Crystal  System  Functional  Remark  Result
amorphous InGaO_x (In/Ga = 2/1)  In atom (bonded to 6 O at 2.08 to 2.38 Å), quenched sample no. 7, free of defects  r²SCAN  such values missed their lab check, which had only other elements; a learned potential made the glass  ¹¹⁵In quadrupole coupling C_Q (eQV_zz/h) 268 MHz; η_Q 0.39
amorphous InZnO_x (In/Zn = 5/1)  In atom (bonded to 5 O; 3.87 Å from the defect) at interstitial H (charge -1; as H on metal; nearest metals In at 1.8 Å, In at 1.9 Å, In at 2.1 Å, Zn at 3.1 Å and In at 3.4 Å)  r²SCAN  such values missed their lab check, which had only other elements; a learned potential made the glass; the structure isn't a minimum in HSE06; usually not the lowest form at this charge  ¹¹⁵In quadrupole coupling C_Q (eQV_zz/h) 315 MHz; η_Q 0.23
amorphous InGaO_x (In/Ga = 3/1)  In atom (neighbours O at 2.08, 2.13, 2.17, 2.19, 2.42 and 2.44 Å; nearest metal In at 3.27 Å; 2.18 Å from the defect) at an O vacancy (charge +2; the missing O was bonded to 4 In; nearest metals In at 2.1 Å, In at 2.2 Å, In at 2.4 Å, In at 2.6 Å and In at 3.5 Å)  r²SCAN  such values missed their lab check, which had only other elements; a learned potential made the glass; the structure isn't a minimum in HSE06  ¹¹⁵In quadrupole coupling C_Q (eQV_zz/h) 296 MHz; η_Q 0.44
amorphous InZnO_x (In/Zn = 2/1)  In atom (bonded to 5 O; 3.34 Å from the defect) at an O vacancy holding two H (charge 0; as two H on metals; the missing O was bonded to 3 In and 1 Zn; nearest metals In at 2.0 Å, In at 2.1 Å, In at 2.4 Å, Zn at 2.7 Å and In at 3.3 Å)  LAK on r2SCAN geometries  such values missed their lab check, which had only other elements; a learned potential made the glass  ¹¹⁵In quadrupole coupling C_Q (eQV_zz/h) -176 MHz
amorphous In-Ga-Zn oxide (In:Ga:Zn = 3:2:1)  In atom (bonded to 5 O and 1 H; to 6 O without the defect; 2.02 Å from the defect) at an O vacancy holding one H (charge +1; as H on metal; the missing O was bonded to 1 In, 1 Ga and 1 Zn; nearest metals Ga at 1.8 Å, In at 2.1 Å, Zn at 2.3 Å, Ga at 3.1 Å and In at 3.7 Å)  HSE06 on r2SCAN geometries  such values missed their lab check, which had only other elements; a learned potential made the glass  ¹¹⁵In quadrupole coupling C_Q (eQV_zz/h) 198 MHz
In2O3 in the amorphous phase  In atom (bonded to 6 O; 3.88 Å from the defect) at interstitial H (charge -1; as a hydroxyl; nearest metals In at 2.6 Å, In at 2.7 Å, In at 2.8 Å, In at 2.8 Å and In at 2.9 Å)  HSE06 on r2SCAN geometries  such values missed their lab check, which had only other elements; a learned potential made the glass; metals trap two of the electrons, and in HSE06 such forms are almost never as stable as charge +1; includes a lasting rearrangement of the glass  ¹¹⁵In quadrupole coupling C_Q (eQV_zz/h) 104 MHz
amorphous indium gallium zinc oxide with an atomic ratio of In:Ga:Zn = 2:3:1  In atom (bonded to 6 O at 2.16 to 2.28 Å), quenched sample no. 3, free of defects  r²SCAN  such values missed their lab check, which had only other elements; a learned potential made the glass; the sign means little, as η is near 1  ¹¹⁵In quadrupole coupling C_Q (eQV_zz/h) 155 MHz; η_Q 0.99